With r²SCAN, we obtain for MoN₂ [P6₃/mmc, no. 194] (+1.6% strain applied along the [11̄00] axis) an average transverse strain of -0.341 %.
Calculations on CaOBr [C2/m] with GGA-PBEsol yield a Voigt–Reuss–Hill shear modulus of 7.00 GPa, a Young's modulus (Voigt–Reuss–Hill average) of 17.97 GPa, a Poisson's ratio (Hill) of 0.284, a polycrystalline longitudinal sound velocity of 2.602 km/s and a polycrystalline transverse sound velocity of 1.430 km/s.
Calculations on Ge₅Sn [Imm2, no. 44] (biaxially strained by +3% in the (010) plane) with GFN1-xTB (tight binding) yield a strain energy of 17.44 meV per atom and an average in-plane stress (tensile positive) of 3.469 GPa.
With r²SCAN, we obtain for L12 Mn₃Pt (-1.2% strain applied along the [110] axis) a calculated density of 9.791 g/cc, an average nearest-neighbor distance of 2.748 Å, a shortest Mn nearest-neighbour distance of 2.748 Å, a largest Mn–ligand distance in the first coordination shell of 2.802 Å and an average transverse strain of 0.763 %.
Calculations on BaRhGa [P4/nmm] (on the lattice of SrRhGa) with HSE06 (remark: without LO-TO splitting) yield a highest Γ-point phonon frequency of 236 cm-1.
Calculations on LaNi₄Zn [Cmmm, no. 65] with HSE06 yield a Debye temperature from elastic wave velocities of 346.4 K.
With rVV10, we obtain for TiMo3S4Te4 [P3m1] (+1% uniaxial strain along [11-20], other dimensions held) (remark: without LO-TO splitting) a highest Γ-point phonon frequency of 397 cm-1.
Calculations on AgCu₂FrSe₂ [C2/m, no. 12] (biaxially strained by +1% in the (010) plane) with r2SCAN+D3(BJ) yield a minimum optical phonon frequency ω_min at the Γ point (imaginary modes negative) of 44.56 cm-1, an ε∞ (isotropic average) of 4.926 and a directionally averaged long-wavelength refractive index of 2.220.
With DSH, we obtain for BaCa3Te4 [Cmmm] a calculated smallest valence-to-conduction band gap at the same k-point of 2.733 eV.
With r²SCAN, we obtain for CTaZr₃ [Pm3̄m, no. 221] a cell volume per atom of 18.9 Å^3/atom.
Calculations on InGaN2 [R-3m] with PET-MAD-S 1.6 (machine-learned potential) yield an orientation-averaged phonon thermal conductivity at 300 K of 5.832 W/m·K, a lattice thermal conductivity perpendicular to the c axis at 300 K of 5.567 W/m·K, a lattice contribution to the c-axis thermal conductivity at 300 K of 6.364 W/m·K and a κl,avg (300 K, no isotope scattering) of 5.843 W/m·K.
With r²SCAN, we obtain for AsBa₄BiPb₂Sb₂ [Pm, no. 6] a cell volume per atom of 41.4 Å^3/atom.
With HSE06, we obtain for GaO₄ScZn [R3m, no. 160] (biaxially strained by -0.75% in the (0001) plane) a calculated bandgap of 4.20 eV.
With GGA-PBEsol, we obtain for cubic antiperovskite Ca₃GeO (P = 8 GPa) a minimum optical phonon frequency ω_min at the Γ point (imaginary modes negative) of 134.4 cm-1.
Calculations on In₃LiP₂Se₂ [P4̄m2, no. 115] with OFR2 yield a cell volume per atom of 25.5 Å^3/atom.
Calculations on Ba₂Ga₃Si [P6/mmm, no. 191] (biaxially strained by -3% in the (112̄0) plane) with GGA-PBEsol yield a cell volume per atom of 25.5 Å^3/atom.
Calculations on Sc4PN3 [Pm-3m] with HSE06 yield a Debye temperature from elastic wave velocities of 790.5 K.
With r²SCAN, we obtain for Au₂Pd₃Sn [P2/m, no. 10] a calculated bandgap of 0.00 eV.
In the lab, AsInO4 (phase not stated) shows a formation enthalpy of -233.8 kcal/mol, or -1.69 eV/atom (298 K). With LDA, we obtain for AsInO₄ [I4₁/amd, no. 141] a formation enthalpy of -1.62 eV atom⁻¹.
With PET-MAD-S 1.6 (machine-learned potential), we obtain for zinc-blende InP [F-43m] (-2.25% biaxial strain in the (110) plane) a strain energy of 10.16 meV per atom and an average in-plane stress (tensile positive) of -2.876 GPa.
Calculations on Cu₂MgSrZn₂ [P3̄m1, no. 164] with r²SCAN yield a calculated density of 5.282 g/cc, an average nearest-neighbor distance of 2.694 Å, an a-axis lattice constant of 4.326 Å, a cell length c of 7.172 Å and an average Cu-site bond length (7 nearest neighbors) of 2.631 Å.
With r2SCAN+SOC, we obtain for AuIn₂Pd₃ [Amm2, no. 38] (using the AuAg₃In₂ cell parameters) a density of states within about 0.2 eV of the Fermi energy of 0.427 states/eV per atom.
With LAK, we obtain for HfSe [P-6m2] a cell volume per atom of 19.8 Å^3/atom.
With HSE06+BSE, we obtain for H₆HfK₂ [P6̄2m, no. 189] (biaxially strained by +0.5% in the (0001) plane) a binding energy Eb of the lowest-energy direct exciton of 1.072 eV, a lowest dipole-allowed exciton energy of 4.179 eV and a real part of the complex refractive index at 589 nm with excitonic effects of 2.161.
With GGA-PBEsol, we obtain for Co₄HfNbSi₄ [Cmmm, no. 65] (+2.4% strain applied along the [100] axis) a minimum optical phonon frequency ω_min at the Γ point (imaginary modes negative) of 112.2 cm-1.
With r2SCAN+rVV10, we obtain for Ag₃CuIn₂ [P2/m, no. 10] a cell volume per atom of 17.6 Å^3/atom.
Calculations on S₂Sn [Pbcn, no. 60] with PET-OMAD-S (machine-learned potential) yield a cell volume per atom of 22.1 Å^3/atom.
Calculations on Cu₂K₂S₄Th [C2/m, no. 12] (P = 3 GPa) with HSE06 yield a largest S–ligand distance in the first coordination shell of 2.400 Å and a relative volume variation of -6.333 %.
With r²SCAN, we obtain for BaCu₃ [R3̄m, no. 166] a density of states within about 0.2 eV of the Fermi energy of 0.428 states/eV per atom, a direction-averaged Drude plasma frequency of 4.149 eV, a ħω_p,ab of 4.854 eV, a free-carrier plasma energy in the c direction of 2.131 eV, a (ρλ)_avg over directions of 18.82 10⁻¹⁶ Ω m² and a basal-plane resistivity scaling figure of merit (ρ0λ) of 14.82 10⁻¹⁶ Ω m².
With optB86b-vdW, we obtain for AlCoHfRu [F4̄3m, no. 216] a minimum optical phonon frequency ω_min at the Γ point (imaginary modes negative) of 194.8 cm-1.
With AM05, we obtain for F₆InNb [Fm3̄m, no. 225] a formation enthalpy of -2.85 eV atom⁻¹.
Calculations on V3S5Se [P3m1] (on the lattice of Mo3S5Se) with r2SCAN+D3(BJ) yield an average nearest-neighbor distance of 2.368 Å and an average V-site bond length (6 nearest neighbors) of 2.376 Å.